At the r2SCAN level, hydrogen diffusion along the CSL heterointerface of Mo(110) and Ti(0001) (surface cell ratio 15:14, misorientation 0.4°, Ti strain ε1 = 1.4%, ε2 = -0.6%) (remark: this method missed its lab check; an idealized interface; a lower structure of the clean boundary exists) shows an excess energy of H on a substitutional site over the most favorable H configuration there of 2.58 eV.
At the r2SCAN level, H grain boundary diffusion along the Σ9 (221)[1-10] symmetric tilt boundary in fcc Cu (remark: this method missed its lab check) shows an excess energy of H on a substitutional site over the most favorable H configuration there of 0.60 eV and a relative energy of interstitial H, referenced to the most stable H state there of 0.00 eV.